α-cristobalite SiO$_2$(101) with a single-silanol surface concentration of 4.9 × 10¹⁴ cm⁻², reaction O-H* + GeH4 → O-GeH3* + H2 (first ligand exchange), 1.63 nm² supercell; r²SCAN+rVV10; highest occupied level of the slab (before the step, relative to vacuum): -8.31 eV; lowest unoccupied level of the slab (before the step, relative to vacuum): -1.60 eV; change in the cell's outward dipole (at the transition state, from the surface before the step): 0.04 e Å